Compound & Space group & System & Method & Remark & Result & experiment \\
\hline
trigonal Cs$_3$SnPb$_2$Br$_9$ & #164 & - & DFT-PBE & - & hole mass (harmonic mean over directions) 0.143 m_e; highest zone-centre vibration of the computed cell 156.8 cm⁻¹ & - \\
CsCrCl3 & C2/m & - & DFT-PBEsol & not the ground state & largest spin moment on one atom 3.309 μB & CsCrCl3 (phase not stated): ordered moment 3.2 μB (for Cr, neutron diffraction) \\
t-HfO$_2$ & - & (100) surface, 8.9 Å thick & HSE06@PBE & - & ionization potential 6.29 eV & - \\
monoclinic Ca$_2$SrMgSi$_2$ & #14 & La incorporated on the Ca sublattice (8-fold site), substituted fraction x = 1/8 & DFT-PBE & - & substitution energy -0.10 eV & - \\
MgCdTeS & Cm & - & PET-MAD-S 1.6+D3(BJ) (machine-learned potential) & - & volume 28.3 Å³ per atom & - \\
hexagonal MoSSe & #187 & neutral Se-on-S antisite defect, biaxially strained by +2% in the (0001) plane, supercell of 24 atoms, pure-element chemical potentials & rSCAN & doubtful: it includes the strain energy of another functional's geometry & defect formation energy 0.30 eV & - \\
monoclinic PtNiAl$_3$ & #8 & neutral N at an interstitial site, (11-20)-oriented, in-plane biaxial strain of -0.5%, supercell size 30 atoms & DFT-PBEsol & - & largest shift of a host atom 0.299 Å & - \\
orthorhombic Ni$_2$GeSi & #31 & (100) surface, 3.4 Å thick & DFT (LDA) & - & surface energy 2.12 J/m² & - \\
rhombohedral Ge$_3$Si$_3$C$_2$ & #160 & neutral Si-on-Ge antisite defect (next to 4 Si), 32-atom supercell & DFT-PBEsol & - & density of states within about 0.4 eV of the Fermi level 0.182 states/eV per atom & - \\
orthorhombic HfTiSi$_4$ & #38 & neutral Hf vacancy, 30-atom cell, chemical potentials of the pure elements & MACE-MPA-0 (machine-learned potential) & - & defect formation energy 3.52 eV & - \\
Cd2SeS & P-4m2 & neutral S-on-Se antisite (site 1 of 2), 24-atom cell & DFT-PBEsol & doubtful & calculated widest gap near the Fermi level 0.678 eV & - \\
ScSbS$_3$ & - & Pb incorporated on the Sc sublattice in a sheet, 14.3% Pb-doped & DFT-PBEsol & doubtful & electron affinity 6.31 eV & - \\